Simulation summary

According to LDA, In₃Ga₃AsP₄Sb (#6) (remark: doubtful: it includes the strain energy of another functional's geometry) has a mixing enthalpy with respect to Pm In₃Ga₃As₅Sb and Pm In₃Ga₃P₅Sb of 2.707 meV/atom.
At the HSE03 level, In₃Ga₃As₂P₃Sb (#6) (remark: doubtful: it includes the strain energy of another functional's geometry) shows a mixing enthalpy with respect to Pm In₃Ga₃As₅Sb and Pm In₃Ga₃P₅Sb of 3.619 meV/atom.